Calculated properties

DFT-r2SCAN gives P21/c HfO2 with 3.12% of the cations replaced by Ba, charge-balanced by O vacancies at 1.56% site concentration (epitaxially strained to the (001) plane of the polar phase at 0% biaxial strain, in its own lowest-energy orientation, single Hf31BaO63 SQS) (remark: not checked against measurements) a shortest edge of the pseudocubic cell of 5.033 Å, a middle edge of the pseudocubic cell of 5.269 Å and a longest edge of the pseudocubic cell of 5.287 Å.
ωB97M(2)//PBE0-D3(BJ) predicts that the gas-phase reaction BH2(SMe) → BH + MeSH (remark: not checked against measurements; the saddle lies below the separated products; the program warned about an electronic state) has an activation enthalpy at 298 K (one step) of 422.2 kJ/mol.
RPBE//rev-vdW-DF2 gives the surface reaction CHCHCHO_ads → CCHCHO_ads + H_ads on single-crystal Cu(111) an activation barrier from the adsorbed reactant of 1.04 eV.
LAK on r2SCAN geometries gives a Zn atom (bonded to 4 O; 3.91 Å from the defect) at an O vacancy holding one H (charge -1; as H on metal; the missing O was bonded to 2 Ga and 1 Zn; nearest metals Ga at 1.4 Å, Zn at 1.5 Å, Ga at 2.1 Å, Zn at 3.1 Å and Ga at 3.3 Å) in a-GaZnO (Ga:Zn = 2:1) (remark: such values missed their lab check; a learned potential made the glass; metals trap two of the electrons, and in HSE06 such forms are almost never as stable as charge +1) a quadrupole coupling C_Q of ⁶⁷Zn of -17.6 MHz.
HSE06+D3(BJ) predicts that an O dangling bond on an O with a single Si neighbor near the interface of amorphous SiO2 on single-layer MoS2 (0.5 Å from interface 1 on the amorphous SiO2 side) (remark: one site in one model) has a net spin moment (charge state 0) of 1 μB, a length of the O atom's shortest bond, to Si (charge state 0) of 1.613 Å, an intrinsic atomic orbital (IAO) charge of the O atom (charge state 0) of -0.82 e and a largest Hirshfeld spin of one atom, on O (charge state 0) of 0.37 μB.
PBEsol on rescaled r2SCAN geometries gives one C atom captured by the Al monovacancy in scandium trialuminide (space group Pm-3m, no. 221) (C coordination: 3 Al + 2 Sc, vacancy E_f included, reference states: C (diamond) and pure Al) (remark: not checked against measurements) a solution energy (without zero-point energy) of 2.59 eV.
harmonic transition-state theory on r2SCAN+rVV10//rev-vdW-DF2 predicts that the reaction CNH2* → NH2* + C* on Si-terminated TiSi(210) (axes b < c < a) (remark: the same calculation in rev-vdW-DF2 missed its lab check on barriers; the surface itself rearranges) has a log10 of the backward rate constant in s⁻¹ (300 °C, per site at unit coverages) of 0.1.
RPBE//rev-vdW-DF2 predicts that the surface reaction CH2OH_ads → CHOH_ads + H_ads on single-crystal Mo(110) (remark: not checked against measurements) has a reaction energy (each species adsorbed separately) of -0.16 eV.
ωB97M-V//ωB97X-D3(BJ) predicts that the gas-phase dissociation ZrMeCl2⁻ → ZrCl2⁻ + CH3 (remark: not checked against measurements; a ground state's spin is unsure) has a dissociation energy at 0 K of 2.71 eV.
transition-state theory on HSE06-D3(BJ)//r2SCAN+rVV10 with a CCSD(T) cluster correction gives the etch step (*Si)GeI3 + H(g) → *Si• + GeHI3(g) (H• breaking the last Ge-Si back bond, from the Ge side) on Si(111) terminated with one H per outermost Si atom (simulation cell with a 1.15 nm² cross-section parallel to the surface) (remark: this method missed its lab check on barriers; semilocal DFT tends to lower or remove radicals' barriers) a log10 of the rate of crossing the barrier in s⁻¹ (from the gas at 1 Torr, per free site, 25 °C) of -0.8, a log10 of the rate of crossing the barrier in s⁻¹ (from the gas at 1 Torr, per free site, 250 °C) of 1.8 and a log10 of the rate of crossing the barrier in s⁻¹ (from the gas at 1 Torr, per free site, 600 °C) of 3.3.
DFT-r2SCAN gives one excess Mo atom in amorphous Si-rich silicon nitride (SiN) hydrogenated to 13 at.% H (q = +4, ensemble mean over amorphous models, lowest-energy site in each) (remark: the glass is a bond-switching model; charge or spin leaves the guest in some cells) a net spin moment of 1 μB.
HISS + transition-state theory with a kT/h prefactor predicts that V_O defect in the interface region of GeO2 on Ge(001) (1.9 Å into the amorphous GeO2 from interface 1, total charge 0, reaction: Ge-Ge + H2 → Ge-H + H-Ge) (remark: one path at one site in one model; may include a change elsewhere in the stack; not checked against measurements) has a log10 of the zero-point-corrected forward rate per second (at 125 °C) of -18.9, a log10 of the zero-point-corrected forward rate per second (at 400 °C) of -5.7, a log10 of the zero-point-corrected reverse rate per second (at 125 °C) of -13.7 and a log10 of the zero-point-corrected reverse rate per second (at 400 °C) of -2.6.
ωB97M-V//ωB97X-D3(BJ) predicts that the gas-phase ion-pair formation e⁻ + MoO2(OMe)2 → MoO(OMe)2⁺ + O⁻ + e⁻ (remark: not checked against measurements) has a thermochemical threshold energy at 0 K of 12.15 eV.
DFT-PBEsol predicts that w-AlN:Sc with Sc at 25% of cation sites ((0001) film, -2% epitaxial strain, one Al36Sc12N48 SQS supercell) (remark: not checked against measurements) has a lattice constant a of 3.162 Å and a lattice constant c of 5.095 Å.
r2SCAN + T-matrix and Boltzmann transport predicts that substitutional Cr on the C site in 3C-carborundum (1 × 10²⁰ defects per cm³ in the +1 charge state, 3 unpaired spins each, chromium displaced to an interstitial-like position next to its vacated site, excluding scattering by free carriers) (remark: this method missed its lab check on dopants that give free carriers; the defect's scattering is probably a little low; leaves out scattering by the defect's spin or reorientation; may not be converged in the phonon mesh) has a lattice thermal conductivity at 200 K of 258 W/(m K), a lattice thermal conductivity at 400 K of 147 W/(m K) and a lattice thermal conductivity at 600 K of 108 W/(m K).
ωB97X-D3(BJ) gives gaseous ClNO⁺ (doublet, in loosely held pieces, cation of: nitrosyl chloride) a Hirshfeld charge on the N atom of 0.46 e, a Hirshfeld charge on the O atom of 0.35 e, a Hirshfeld charge on the Cl atom of 0.19 e, a Hirshfeld spin population on the N atom of 0.00, a Hirshfeld spin population on the O atom of -0.01 and a Hirshfeld spin population on the Cl atom of 1.02.